{"formula": "Al3Sc2BN6", "sg": "R3", "case": "+3% (0001) biaxial strain", "xc": "SOGGA", "effective mass of electrons [m0]": 0.91}
{"formula": "La2YCu3O6", "sg": "C2/m", "xc": "LDA", "remark": "doubtful", "effective mass of electrons [m0]": 0.64}
{"formula": "CSe2", "sg": "P42/mnm", "xc": "rVV10", "remark": "doubtful", "effective mass of electrons [m0]": 0.82}
{"formula": "Al6Si5", "sg": "R-3c", "case": "ε_[0001] = +2%, uniaxial", "xc": "TPSS", "effective mass of electrons [m0]": 0.23}
{"formula": "Sn2Hf2S5Se3", "sg": "P3m1", "xc": "rev-vdW-DF2", "effective mass of electrons [m0]": 0.50}
{"formula": "La2GeBr2", "sg": "P-3m1", "case": "under +3.38% shear between [1-100] and [11-20]", "xc": "rev-vdW-DF2", "remark": "doubtful: the gap is so narrow that the bands may be inverted", "effective mass of electrons [m0]": 0.25}
{"formula": "GaAl3BP5", "sg": "Cm", "case": "ε_[001] = -1%, uniaxial", "xc": "PBEsol", "effective mass of electrons [m0]": 0.34}
{"formula": "GeP2O6F2", "sg": "P-3", "xc": "r2SCAN+D3(BJ)", "effective mass of electrons [m0]": 0.76}
{"formula": "SrCs2Te2", "sg": "Ibam", "xc": "HSE06", "effective mass of electrons [m0]": 0.30}
{"formula": "MgPb3S4", "sg": "C2/m", "case": "-1% biaxial strain in the (001) plane", "xc": "AK13", "remark": "doubtful", "effective mass of electrons [m0]": 0.38}
{"formula": "MgSn3Zn2O6", "sg": "Cmm2", "xc": "SG4", "effective mass of electrons [m0]": 0.59}
{"formula": "Lu2Ba2O5", "sg": "P4/mmm", "xc": "SOGGA", "effective mass of electrons [m0]": 0.66}